PET-OMat-S (machine-learned potential) run on MnFe2Zn3 (space group Cmmm, #65) finished: compression modulus = 104 GPa
MACE-MPA-0 (machine-learned potential) run on TiVAs (space group P-62m, #189) finished: compression modulus = 162 GPa
MACE-MPA-0 (machine-learned potential) run on SrCa2Pt9 (space group R-3m, #166) finished: compression modulus = 138 GPa
MACE-MPA-0 (machine-learned potential) run on Mo4Rh8Co3Ir (space group Cm) finished: compression modulus = 289 GPa
DFT (r2SCAN) run on ZrPd3Ge2Si2 (space group Pm), on the lattice of ZrCo3Ge2Si2 finished: compression modulus = 250 GPa
DFT (r2SCAN) run on MgHg2SSe2 (space group Cmc21, #36) finished: compression modulus = 52 GPa
PET-OMat-S (machine-learned potential) run on YAgAl (space group P-62m) finished: compression modulus = 76 GPa
PET-OMat-S (machine-learned potential) run on V3CrAl2C2 (space group P3m1, #156) finished: compression modulus = 164 GPa
SevenNet-l3i5 (machine-learned potential) run on TiNbW2Ru4Co8 (space group I4mm, #107) finished: compression modulus = 231 GPa
SevenNet-l3i5 (machine-learned potential) run on Y2PbC (space group P63/mmc) finished: compression modulus = 78 GPa
PET-OMAD-S+D3(BJ) (machine-learned potential) run on Sb4Se3 (space group R-3m, #166) finished: compression modulus = 49 GPa
PET-OMAD-S (machine-learned potential) run on YAgSe2 (space group C2/m, #12) finished: compression modulus = 43 GPa